| formula | space group | case | functional | remark | result |
|---|---|---|---|---|---|
| monoclinic HfO2 | P21/c | Br on O's site, in its lowest form at each charge | DFT-HSE06 | not checked against measurements | change in formation energy at a hydrostatic volume change of -1.5% (charge +1, Fermi level at the valence band top) 119 meV; change in formation energy at a hydrostatic volume change of +1.5% (charge +1, Fermi level at the valence band top) -164 meV; change in formation energy at -2% biaxial strain in the (001) plane (charge +1, Fermi level at the valence band top) 598 meV; change in formation energy at +2% biaxial strain in the (001) plane (charge +1, Fermi level at the valence band top) -588 meV; change in formation energy at -1% strain under uniaxial stress along [100] (charge +1, Fermi level at the valence band top) -4 meV; change in formation energy at +1% strain under uniaxial stress along [100] (charge +1, Fermi level at the valence band top) -7 meV |
| Si₃₂P₄O₇₄ supercell representing PSG with Si/P = 8 | - | one H2O molecule, passing through a ring of 7 Si, 2 P and 9 O at one periodic cell's bottleneck, centred 2.13 Å from the nearest atom of the undisturbed structure, closest contact 1.72 Å between H of the gas and O of the glass | rev-vdW-DF2 on r²SCAN+rVV10 geometries | not checked against measurements; the glass is a bond-switching model | barrier to permeation (highest point of the easiest path through the glass, relative to the free gas) 0.07 eV; barrier to diffusion (highest point of the easiest path through the glass, relative to the lowest site) 0.55 eV |
| O-deficient, N-doped monoclinic ZrO₂ (P21/c), 3.12% of anion sites holding N and 1.56% of O sites empty for charge neutrality | - | in its most stable orientation for a coherent match to the (111) plane of the polar polymorph under 0% biaxial strain, Zr₃₂O₆₁N₂ supercell | r²SCAN+rVV10 | the monoclinic phase is strongly distorted | mean Born effective charge of Zr 5.33 e; mean Born effective charge of N -3.25 e; mean Born effective charge of O -2.69 e |
| indium gallium oxide (amorphous, 3 In per 1 Ga) | - | O atom (bonded to 2 In and 1 Ga; 3.42 Å from the defect) at an O vacancy holding two H (charge +2; as one H on metal and a hydroxyl; the missing O was bonded to 1 In and 2 Ga; nearest metals Ga at 1.7 Å, Ga at 2.2 Å, In at 2.4 Å, In at 3.2 Å and Ga at 3.4 Å) | HSE06 on r²SCAN geometries | such values missed their lab check; a learned potential made the glass; includes a lasting rearrangement of the glass | quadrupole coupling C_Q of ¹⁷O 5.75 MHz |
| Sr/Sn co-doped zinc-blende AlN (4.17% Sr and 4.17% Sn, as fractions of cation sites) | - | no applied stress, one SQS realization with cell contents Al₄₄Sr₂Sn₂N₄₈ | DFT-r2SCAN | not checked against measurements | energy relative to the wurtzite phase 62.6 meV per formula unit |
| pyridine adsorbed on amorphous SiO2 with 4.1 OH per nm² | - | molecular adsorption, coverage 0.69 nm⁻² | r²SCAN+rVV10 | one small patch, and a learned potential made the glass; the surface is metastable, as it has a lower form | shortest hydrogen bond (O-H···N, from the surface's H to the acceptor) 1.54 Å |
| NH₂/NH-terminated amorphous Si₃N₄ (4.3 NH₂/nm², 4.3 NH/nm²) | - | reaction MoOF4 → MoOF3* + F* (opening one of the surface's Si-N bonds), simulation cell cross-section 1.16 nm² | rev-vdW-DF2//r²SCAN+rVV10 | not checked against measurements; its edge-sharing tetrahedra may be unusually reactive; one patch of a glass that a learned potential made; the slab has a lower form | reaction energy (from the separated reactants to the adsorbed products) -1.45 eV |
| gas-phase reaction Ag(guan) → Ag + guan | - | guan: N,N'-diisopropyl-2-dimethylamidoguanidinato | ωB97M(2)//PBE0-D3(BJ) | not checked against measurements | bond dissociation enthalpy at 298 K 199.9 kJ/mol |
| m-zirconium dioxide | - | As substituting for Zr, μ_i = μ_i(pure element) for every species | r²SCAN with HSE06 band edges | not checked against measurements | formation energy with Fermi level in mid gap 8.34 eV; most stable charge with Fermi level in mid gap -1 e |
| the reaction BHCl* → BCl* + H* on Cu(111) | - | - | RPBE//rev-vdW-DF2 | not checked against measurements | reaction energy (each species adsorbed separately) -0.07 eV |
| gas-phase dissociative electron attachment e⁻ + Ta(O)Me2 → Ta(O)Me⁻ + CH3 | - | - | B2GP-PLYP-D3(BJ)//ωB97X-D3(BJ) | not checked against measurements | thermochemical threshold energy at 0 K 2.14 eV |
| clean TiN(100) | - | reaction [C4H10N]* + MoCl5 → Cl* + [C4H10N]MoCl4 at a full inhibitor layer of butylamine (bound by BuNH2 → C4H10N* + ½ H2; 5.6 per nm²), simulation cell cross-section 1.78 nm² | rev-vdW-DF2//r²SCAN+rVV10 | not checked against measurements; from a constrained structure, not a true saddle; the top may be a constrained point on the way into the layer | transition-state energy (relative to the separated reactants) -0.26 eV |
| aluminum nitride | P6₃mc, hexagonal | wurtzite, (101̄0)[0001] shear, all other stress components relaxed | DFT-r2SCAN | past the first instability in r2SCAN | strain normal to the plane (at 28% shear strain) -4.3 %; strain normal to the plane (at 31.5% shear strain) -5.9 %; strain normal to the plane (at 32.4% shear strain) -6.4 %; strain normal to the plane (at 33.2% shear strain) -7.3 % |
| amorphous InGaZnO₄ (a-InGaZnO₄) | - | Ga atom (bonded to 4 O at 1.80 to 1.86 Å), defect-free quenched configuration #1 | HSE06 on r²SCAN geometries | such values missed their lab check; a learned potential made the glass | quadrupole coupling C_Q of ⁷¹Ga 12.8 MHz |
| an O vacancy near the interface of amorphous Al2O3 on amorphous In3GaZn2O8 | - | 4.2 Å into the amorphous Al2O3 from interface 1, at a site bonded to 3 Al, Fermi level at the VBM of amorphous In3GaZn2O8, against O2 molecules | HISS | one site in one model; not converged with the cell's size; a lower structure may be missing; not checked against measurements | formation energy (charge +2) -1.79 eV |
| gaseous AlH3(OMe2) | - | name: (dimethyl ether)trihydridoaluminium | PBE0-D3(BJ)//ωB97X-D3(BJ) | not checked against measurements; the ion is at best metastable; a dipole-bound anion wouldn't show in this basis | adiabatic electron affinity (the anion is in loosely held pieces) -0.26 eV |
| zincblende gallium arsenide | F4̄3m, cubic | O substituting for As adjacent to a Ga vacancy defect, charge 0, spin 1, about Cs symmetry, nucleus: As with 4 Ga at 2.45 to 2.47 Å, 4.09 Å from the atom with the most spin, mean of 2 alike | DFT-HSE06 | the isotropic part lacks core polarization; in a test radical the isotropic part was over 25% off the all-electron value | isotropic ⁷⁵As hyperfine coupling a 7.31 MHz; axial ⁷⁵As hyperfine coupling b (A∥ = a + 2b) 7.13 MHz |
| α-PbO2-type TiO2 with 1 Ca for Ti and 1 O vacancy in 12 formula units | - | lowest arrangement found, stress-free | DFT (LDA) | the same calculation in r2SCAN+rVV10 missed its lab check; the rutile cell is partly reconstructed; the rutile cell can't hold a distortion that may lower it; the α-PbO2-type cell is partly reconstructed; these methods wrongly put other TiO2 phases below rutile; the α-PbO2-type cell's phonons weren't tested | energy relative to the rutile phase -47.9 meV per formula unit |
| a shorted capacitor of polar (Pca21) Hf0.5Zr0.5O2 (001) between W(110) electrodes | - | 8 cation planes thick, ordered alloy, bcc W strained to fit the film, abrupt single-domain model, polarization counted from cubic fluorite, with Al in place of all the outermost cations and 1/2 O removed for each outermost cation at its top interface, polarized toward the top interface | PBEsol on r²SCAN+rVV10 geometries | the same calculation in HSE06 missed its lab check | electron barrier (interface that the polarization points away from) 1.36 eV; electron barrier (interface that the polarization points toward) 1.25 eV; hole barrier (interface that the polarization points away from) 2.69 eV; hole barrier (interface that the polarization points toward) 2.80 eV |
| Al(hfac)(CH3) adsorbed on Rh(211) | - | hfac: hexafluoroacetylacetonate | optB88-vdW//rev-vdW-DF2 | the same calculation in rev-vdW-DF2 missed its lab check | formation energy (against Al(s), CH4(g), H2O(g), HF(g) and H2(g)) 4.91 eV |
| gaseous TaF5 | - | name: tantalum pentafluoride | ωB97X-D3(BJ) | - | shortest Ta-F distance (center to ligand) 1.850 Å; longest Ta-F distance (center to ligand) 1.879 Å; smallest F-Ta-F angle 90 degrees; largest F-Ta-F angle 180 degrees |
| isolated Ca atom dissolved in a-SiOₓ of composition x = 1.5 | - | net charge +1, mean of per-cell minimum-energy sites | DFT-r2SCAN | the glass is a bond-switching model | net spin moment 1 μB |
| zinc at the (202̄1)[12̄10] symmetric tilt grain boundary in hcp ruthenium | - | solute coverage of one atom per 0.72 nm² | RPBE | the same calculation in r2SCAN missed its lab check | segregation energy from a substitutional site in bulk Ru (negative if bound) (most stable site) -0.73 eV |
| o-HfO₂:Ce (Pca2₁, 12.5% of cations) with the dopants filling successive neighbouring cation planes stacked along [100] | - | fully relaxed (zero stress), Hf₂₈Ce₄O₆₄ supercell, single ferroelectric domain, Voigt axes 1 ∥ long lattice vector and 3 ∥ P counted from fluorite | DFT-r2SCAN | not checked against measurements | piezoelectric constant e33 -1.62 C/m²; piezoelectric constant e31 -1.82 C/m²; piezoelectric constant e32 -1.64 C/m²; piezoelectric constant e15 -0.26 C/m²; piezoelectric constant e24 0.62 C/m² |
| gas-phase dissociation RuCp(CO)⁻ → RuCp⁻ + CO | - | - | ωB97M-V//ωB97X-D3(BJ) | not checked against measurements; a ground state's spin is unsure | dissociation energy at 0 K 2.76 eV |
| InGaZnO4 (R3m) with Sn on 11.1% of the In sites (1.4×10²¹ cm⁻³) | - | crystal with Ga and Zn in separate layers, periodic array of neutral dopants, at the undoped r2SCAN lattice, no spin-orbit coupling | LAK on r²SCAN geometries | not checked against measurements | shift of the valence band edge on doping (aligned at the host's cores) 0.014 eV; spectral weight kept by the valence band edge 99 %; share of the valence band edge on Sn 0.0 %; shift of the conduction band edge on doping (aligned at the host's cores) -0.116 eV; spectral weight kept by the conduction band edge 98 %; share of the conduction band edge on Sn 4.2 % |
| Mo(110)/W₂C/Mo(110) heterostructure with bcc Mo and a melt-and-quench W₂C layer of about 10 Å | - | mean of 3 small-cell samples, bottom→top, close-packed rows parallel | DFT-r2SCAN | this method missed its lab check; a learned potential made the glass; the film has reacted with the leads | rigid work of separation (at the weakest rigid cut) 5.98 J/m²; relaxed work of separation (at the weakest rigid cut) 5.08 J/m² |
| iridium | Fm3̄m, cubic | tensile axis ∥ [111], all other σ_ij = 0 | DFT-r2SCAN | - | distance between the Ir-Ir neighbours that the load stretches most (at 0% tensile strain) 2.718 Å; distance between the Ir-Ir neighbours that the load stretches most (at 1% tensile strain) 2.734 Å; distance between the Ir-Ir neighbours that the load stretches most (at 2.5% tensile strain) 2.759 Å; distance between the Ir-Ir neighbours that the load stretches most (at 5% tensile strain) 2.801 Å; distance between the Ir-Ir neighbours that the load stretches most (at 7.5% tensile strain) 2.845 Å |
| the reaction CH3N* → CH2N* + H* on Co/Si-terminated CoSi(100) | - | - | harmonic transition-state theory on rev-vdW-DF2 | this method missed its lab check on barriers | log10 of the forward rate constant in s⁻¹ (200 °C) 6.8; log10 of the forward rate constant in s⁻¹ (300 °C) 7.8; log10 of the forward rate constant in s⁻¹ (400 °C) 8.5; log10 of the backward rate constant in s⁻¹ (300 °C, per site at unit coverages) 10.6 |
| Si(100)-(2×1), with one H on each dimer atom | - | gain peak (mostly the umbrella of CH3 bonded to Si) in the infrared difference spectrum (after less before, reacting groups only, field normal to the surface, 20 cm-1 line width) of the step Si-H* + SiMe3(NMe2) → Si-SiMe3* + HNMe2, 1.2 nm² cell | r²SCAN+rVV10 | the product may have lower forms | harmonic wavenumber 1256 cm-1 |
| Hf₀.₅Zr₀.₅O₂:Ta,N (P21/c monoclinic) with 3.12% cation-site Ta and 1.56% anion-site N | - | no applied stress, one SQS realization with cell contents Zr₁₆Hf₁₅TaO₆₃N | DFT-HSE06 | not checked against measurements | shortest edge of the pseudocubic cell 5.135 Å; middle edge of the pseudocubic cell 5.180 Å; longest edge of the pseudocubic cell 5.312 Å |
| the gas-phase ion-pair formation e⁻ + GaBr3(NCMe) → GaBr3⁻ + MeCN⁺ + e⁻ | - | NCMe: acetonitrile | B2GP-PLYP-D3(BJ)//ωB97X-D3(BJ) | not checked against measurements | thermochemical threshold energy at 0 K 10.97 eV |